[LDA] CaMg5Ga2 in C2/m: N(E) within ~0.4 eV of EF = 0.359 states/eV per atom
[r²SCAN] Rh7Ni in Fm-3m, Cu substituting for Ni, 1 in 4: N(E) within ~0.4 eV of EF = 1.185 states/eV per atom, spin polarization P close to the Fermi level = -9.43 %, total magnetic moment per cell = 11.48 μ_B, largest local magnetic moment (spin contribution) = 1.167 μ_B
[r²SCAN] La4Ag3Sn in I4/mmm: N(E) within ~0.4 eV of EF = 0.969 states/eV per atom
[r²SCAN] Co3CuN in Pm-3m, C substituting for N, 1 in 8: N(E) within ~0.4 eV of EF = 0.515 states/eV per atom, spin polarization P close to the Fermi level = -61.81 %, total magnetic moment per cell = 39.76 μ_B, largest local magnetic moment (spin contribution) = 1.659 μ_B
[GGA-PBEsol] TiCuAl5 in R3m, neutral antisite copper on the aluminum sublattice (Cu_Al) (site 1 of 5), supercell of 28 atoms: N(E) within ~0.4 eV of EF = 0.556 states/eV per atom
[r²SCAN] TiHg2Cd in P4/mmm, neutral antisite titanium on the mercury sublattice (Ti_Hg), supercell of 32 atoms: N(E) within ~0.4 eV of EF = 0.587 states/eV per atom, spin polarization P close to the Fermi level = -6.31 %, total magnetic moment per cell = 13.19 μ_B, largest local magnetic moment (spin contribution) = 1.357 μ_B
[HISS] InGa3AsSb3 in Cm, neutral gallium-site vacancy (V_Ga) (next to 3 As, 1 Ga, 1 In and 1 Sb), supercell of 32 atoms: N(E) within ~0.4 eV of EF = 0.312 states/eV per atom
[HSE06+D3(BJ)] ordered HfS1.25Te0.75 in Pm: N(E) within ~0.4 eV of EF = 0.072 states/eV per atom
[HISS] 1T-NbS2: N(E) within ~0.4 eV of EF = 0.434 states/eV per atom
[r2SCAN+SOC] MgAg2Sn in P4/mmm, indium-for-tin substitution (In_Sn), 1-in-8 replacement: N(E) within ~0.4 eV of EF = 0.275 states/eV per atom
[LDA] TaNb4Se2S2 in C2/m, neutral S interstitial, 27-atom cell: N(E) within ~0.4 eV of EF = 0.514 states/eV per atom
[GGA-PBEsol] MnFeCo2 in P4/mmm, zinc-for-iron substitution (Zn_Fe), 1-in-8 replacement: N(E) within ~0.4 eV of EF = 0.693 states/eV per atom, spin polarization P close to the Fermi level = 38.02 %, total magnetic moment per cell = 65.43 μ_B, largest local magnetic moment (spin contribution) = 2.792 μ_B